At the r²SCAN+rVV10//rev-vdW-DF2 level, the reaction CH3CHCH* → CH3CCH* + H* on Si/Ti-terminated Ti5Si3(0001) (remark: not checked against measurements; run without spin, with rev-vdW-DF2's change with spin added; the program warned about an electronic state) shows a reaction energy at infinite separation of the adsorbed species of -2.11 eV.

At the r²SCAN+rVV10 level, adsorbed WCl₅ on an unsupported WSe₂ monolayer (associative (non-dissociative) adsorption at 0.66 nm⁻²) (remark: the gap nearly closes, so it's sensitive to the cell and method) shows a substrate deformation energy E_def,sub of 0.00 eV, a distortion energy of the adsorbate, E_dist,ads of 0.00 eV, an interaction energy of the deformed adsorbate and surface of -0.49 eV, a nonlocal vdW term of the adsorption energy of -0.36 eV, a ΔZPVE upon adsorption of 0.01 eV and an ω_max of the adsorbate (harmonic) of 419 cm⁻¹.

According to ωB97M-V/SMD//B3LYP-D4, the aqueous cleavage of the Si-Cl bond of Si(SiH3)3-Cl (a cluster model of silicon after a halogen's etch) by water (no further explicit waters, etchant at 1 mol/L, direct path with no adduct) (remark: this method missed its lab check) has a free energy of activation ΔG_act (25 °C, max. rise from reactants or any prior minimum) of 104.5 kJ mol⁻¹ and a decadic logarithm of the Eyring–Polanyi rate per bond in s⁻¹ at 25 °C in neat water of -5.5.

At the optB88-vdW//rev-vdW-DF2 level, the splitting of SiH₃CH₃* into CH₃* and SiH₃* on the silicon-terminated (101̄2) face of NbSi₂ already carrying 6.5 adsorbed bromine atoms per square nanometer (in-plane cell area 1.53 nm²) (remark: not checked against measurements; the surface itself rearranges; an adsorbed state may be short-lived) shows a reaction energy at infinite separation of the adsorbed species of 0.33 eV.

According to PBEsol ΔSCF on r²SCAN+rVV10 geometries, an N atom (in C11H24N3Zr; bonded to 2 C and Zr, and to Hf of the surface) of reacted ZrCp(NMe2)3 (turned into C11H24N3Zr (with H from the slab, on Hf and O)) on hydroxylated monoclinic HfO₂ (001) facet with 7.6 μ-OH groups per nm² (adsorbed at a surface density of 0.95 × 10¹⁴ per cm²) (remark: not checked against measurements; other products may be lower) has a ΔE_B(N 1s) referenced to the mean of 3 N atoms bonded to 2 C and Zr in gas-phase CpZr(NMe2)3 of 0.10 eV.

At the r²SCAN with semicore states level, an O atom (bonded to 1 Ga and 2 Zn at 1.82 to 1.91 Å) (the lower in coupling of 2 such) in amorphous Ga-Zn oxide (Ga:Zn = 2:1) (defect-free, quenched sample 4) (remark: such values missed their lab check; a learned potential made the glass) shows a C_Q(¹⁷O) of 4.64 MHz.

According to DFT-HSE06, cation-codoped polar orthorhombic ZrO₂ containing Ca (6.25% of cation sites) and Ta (12.5% of cation sites) (relaxed lattice parameters and positions (zero stress), one Zr₂₆Ta₄Ca₂O₆₄ SQS, no configurational averaging) (remark: not checked against measurements) has a Hill-averaged bulk modulus of 190 GPa and a Hill shear modulus, G_H of 98 GPa.

According to DFT-HSE06, O vacancy near the amorphous ZrO₂/amorphous Al₂O₃ interface (at a depth of 1.9 Å in amorphous Al₂O₃ from interface 1, 3-fold coordinated by Al) (remark: one site in one model; a metastable level; includes a wider rearrangement of the stack; not converged with the cell's size; this method missed its lab check; includes rebonding) has a vertical defect level above the valence band edge of amorphous ZrO₂, charge state +1 to 0 of 4.67 eV, an ionic relaxation energy in charge state 0 after a vertical transition from charge state +1 of 1.69 eV, a vertical defect level above the valence band edge of amorphous ZrO₂, charge state 0 to +1 of 1.51 eV, an ionic relaxation energy in charge state +1 after a vertical transition from charge state 0 of 1.47 eV and a mass-weighted structural difference between the equilibrium geometries in charge states +1 and 0 of 10.0 amu^½ Å.

At the r²SCAN+rVV10 level, a gain peak (mostly the rock of CH3 bonded to N) in the infrared difference spectrum (after less before, reacting groups only, field normal to the surface, 20 cm-1 line width) of the step Hf(NMe2)4 → Hf(NMe2)3* + NMe2* on Ru(0001), with a quarter layer of O in hcp hollows (2×2) (1.0 nm² cell) (remark: such values missed their lab check in r2SCAN+rVV10; the product may have lower forms) shows a harmonic frequency of 1261 cm⁻¹.

According to rev-vdW-DF2//r²SCAN+rVV10, the etch step (*O)3SiF + HBr(g) → (*O)2SiBrF + *OH (HBr breaking the Si-O back bond) on amorphous SiO2 with 4.1 OH per nm² (at the Si that starts bonded to F at 1.58, O at 1.60, O at 1.61 and O at 1.63 Å, whose 1.63 Å bond breaks, 1.45 nm² cell) (remark: not checked against measurements; one patch of a glass that a learned potential made; one site of one small amorphous model; the reference surface relaxed to a lower form; the surface is metastable, as it has a lower form) has a reactant adsorption energy (negative if bound) of -0.28 eV, an energy change on forming the product from the separated reactants of -0.62 eV and a reaction energy E_rxn of product formation at the best site located, referenced to infinitely separated reactants of -0.68 eV.

At the level of a mean-field microkinetic model on RPBE//rev-vdW-DF2 (worse than guessing on published processes), thermal HfSi ALD on Si-terminated HfSi(210) (b < c < a) using a HfF₄/SiH₃N(CH₃)₂ pulse sequence (doses: 10 Pa for 2 s then 100 Pa for 10 s, with 5 s purges) (remark: this model missed its lab check; saturation is unsure, as dense layers rebuild the surface; no growth of HfSi; that may be false, as this functional puts deposition too far uphill) shows a net Hf deposition per ALD cycle at 100 °C of 0.00 atoms/nm², a net Si deposition per ALD cycle at 100 °C of 0.00 atoms/nm², a net Hf deposition per ALD cycle at 200 °C of 0.00 atoms/nm², a net Si deposition per ALD cycle at 200 °C of 0.00 atoms/nm², a net Hf deposition per ALD cycle at 300 °C of 0.00 atoms/nm² and a net Si deposition per ALD cycle at 300 °C of 0.00 atoms/nm².

At the HSE06 at r²SCAN's lattice level, As on N's site next to Be on Ga's site in wurtzite GaN in P63mc (charge +1, Cs symmetry, local vibrational mode: the 2nd highest of 7) (remark: the structure may be metastable in r2SCAN; the structure changed as it relaxed; may lie within the host's longitudinal optical band) shows a harmonic vibrational frequency of 774 cm⁻¹.

At the DFT-PBEsol level, (Sr, Ta) co-doped monoclinic Hf₀.₅Zr₀.₅O₂ (P21/c) with 6.25% Sr and 12.5% Ta on the cation sites (relaxed lattice parameters and positions (zero stress), one Hf₁₃Zr₁₃Ta₄Sr₂O₆₄ SQS, no configurational averaging) (remark: not checked against measurements) shows an energy difference from the polar Pca2_1 phase, E − E(Pca2_1) of -64.2 meV per formula unit.

According to DFT-r2SCAN, near-interfacial V_O defect with one H atom added, a-ZrO₂ on a-SiO₂ (1.2 Å from interface 1 on the amorphous ZrO₂ side) (remark: one site in one model; the defect moves or rebonds away from this site; a lower structure may be missing; the passivant doesn't stay bonded at the defect; includes a wider rearrangement of the stack; not checked against measurements) has an E_bind of H (isolated-atom reference, positive = stable against loss of the atom), same charge +2 with and without the atom of 0.95 eV.

At the LC-ωPBE-D3(BJ)/SMD//B3LYP-D4 level, the aqueous cleavage of the Si-O bond of SiF3-OSi(OH)3 (a cluster model of SiO2) by water (4 further explicit waters, in pure water, associative path) (remark: this method missed its lab check) shows a free energy of activation ΔG_act (25 °C, max. rise from reactants or any prior minimum) of 40.2 kJ mol⁻¹ and a decadic logarithm of the Eyring–Polanyi rate per bond in s⁻¹ at 25 °C in neat water of 5.7.

According to r²SCAN-D4//ωB97X-D3(BJ), the homogeneous gas reaction in which WH₃Cl₃ and BH₃ swap ligands to yield WH₄Cl₂ and BH₂Cl (remark: not checked against measurements) has a Δ_rH(298 K) of 12.0 kJ mol⁻¹.

At the LAK on r²SCAN geometries level, a Ga atom (bonded to 4 O; 3.31 Å from the defect) at an O vacancy holding two H (charge 0; as two H on metals; the missing O was bonded to 2 Ga and 1 Zn; nearest metals Ga at 1.7 Å, Ga at 1.9 Å, Zn at 2.0 Å, Ga at 3.0 Å and Ga at 3.2 Å) in amorphous Ga-Zn-O with Ga:Zn = 5:1 (remark: such values missed their lab check; a learned potential made the glass) shows a ⁷¹Ga quadrupolar coupling constant C_Q of -13.4 MHz.

According to DD-RSH-CAM, the point defect K_Cd in ordered Mg₀.₇₅Cd₀.₂₅Te in #215 (ordered phase of the alloy) (remark: spin-orbit coupling matters here, and is left out; not converged with the cell's size; a lower state may be missing; this method missed its lab check) has a (0/1-) thermodynamic transition level above the valence band edge of 0.82 eV and a (0/1-) thermodynamic transition level below the conduction band edge of 2.54 eV.

According to DFT-r2SCAN, a Ga atom (bonded to 4 O; 3.25 Å from the defect) at an O vacancy holding one H (charge +1; as H on metal; the missing O was bonded to 3 In; nearest metals In at 2.0 Å, In at 2.1 Å, In at 2.3 Å, Zn at 2.8 Å and Ga at 3.3 Å) in a-InGaZnO (In:Ga:Zn = 3:1:1) (remark: such values missed their lab check; a learned potential made the glass; includes a lasting rearrangement of the glass) has a ⁷¹Ga quadrupolar coupling constant C_Q of -17.5 MHz and an EFG asymmetry parameter η of 0.88.

At the DFT-r2SCAN level, a Ga atom (with a share of the trapped electrons; neighbours O at 1.85, 1.89 and 2.02 Å; nearest metal In at 2.63 Å; 1.53 Å from the defect) at an O vacancy (charge 0; the missing O was bonded to 1 In and 2 Ga; nearest metals Ga at 1.5 Å, In at 1.9 Å, Ga at 2.2 Å, Ga at 3.4 Å and Ga at 3.5 Å) in a-InGaZnO (In:Ga:Zn = 3:2:1) (remark: not checked against measurements; a learned potential made the glass; with the core hole its sign may differ) shows an initial-state Ga 1s core-level shift (CLS) from the mean Ga binding energy in the defect-free film of 0.10 eV and an initial-state contribution to the Ga 1s binding energy shift, referenced to the same atom with no defect present of 0.22 eV.

At the DFT-r2SCAN level, an O atom (bonded to 1 Ga and 3 Zn; 3.17 Å from the defect) at an O vacancy (charge +2; the missing O was bonded to 1 Ga and 3 Zn; nearest metals Zn at 2.1 Å, Zn at 2.3 Å, Ga at 2.9 Å, Zn at 2.9 Å and Zn at 3.4 Å) in amorphous In-Ga-Zn oxide (In:Ga:Zn = 1:1:2) (remark: such values missed their lab check; a learned potential made the glass) shows a C_Q(¹⁷O) of 3.79 MHz and an EFG asymmetry parameter η of 0.82.

According to ωB97X-D3(BJ), the oxidative addition reaction Mo(CH₂CHCHCH₂)₂ + H₂O → MoH(CH₂CHCHCH₂)₂(OH) in the gas phase has a reaction entropy change ΔS at 298 K and a pressure of 1 bar of -175.6 J/(mol K) and a ΔZPE_rxn of 13.9 kJ mol⁻¹.

According to DFT-PBEsol, the (501) surface of Co in Fm-3m (unreconstructed, vicinal to (100)) (remark: not checked against measurements) has an E_vac − E_F of 4.57 eV. Experimentally, Co (fcc, Fm-3m) has a work function of 5 eV.

At the r²SCAN molecular dynamics level, one impact of a neutral 75 eV Ar atom on clean (110)-oriented molybdenum surface (normal incidence, impact parameters 0.87 Å to top-layer Mo and 0.84 Å to Mo at depth 2.1 Å, slab at 0 K, depth measured from the topmost host atom, positive inward) (remark: one trajectory, not a mean) shows a projectile's kinetic energy 23.5 fs into the simulation of 35.45 eV, a projectile's kinetic energy 41 fs into the simulation of 3.80 eV, a projectile's kinetic energy 99.6 fs into the simulation of 1.82 eV, a projectile's kinetic energy 159.3 fs into the simulation of 2.41 eV and a projectile's kinetic energy 197.3 fs into the simulation of 2.42 eV.